crystal; space group; system; method; remark; surface energy γ [J m⁻²]
Hf2TiSi2; #127; (111) facet; DFT-r2SCAN; -; 2.24
SrCo2F6; #8; (010) facet; DFT-r2SCAN; -; 0.59
Mg3(AsO4)2; #14; (110) facet; DFT-r2SCAN; -; 0.69
SrAgCuGeS4; #82; (112) facet; r2SCAN+rVV10; -; 0.67
Au5Bi2Sb4; #164; (0001) facet; r2SCAN+D4; -; 0.46
Ni2PdGa3; #65; (010) facet, no spin; DFT-r2SCAN; -; 1.32
BeSnP2; I-42d; (100) surface; DFT-r2SCAN; -; 0.99
CoGe2; Fm-3m; (111) surface, no spin; DFT-r2SCAN; -; 0.99
Cr2GeO6; #136; (110) facet; DFT-r2SCAN; -; 1.02
CuAl2PN4; #82; (110) facet; DFT-r2SCAN; -; 2.76
ordered Mg0.5Cd0.5SiAs2; #82; (110) facet; r2SCAN+rVV10; -; 0.81
YCuTe2; P-3m1; (0001) surface; r2SCAN+rVV10; -; 0.14
Y12BiTa3O28; P2; (011) surface; DFT-r2SCAN; may be polar; 1.25
LiNi5Sn3; #63; (100) facet, no spin; DFT-r2SCAN; -; 0.96
LaIr2InN; #63; (112) facet; DFT-r2SCAN; -; 1.09
ZrTc; Pm-3m; (110) surface; DFT-r2SCAN; -; 2.35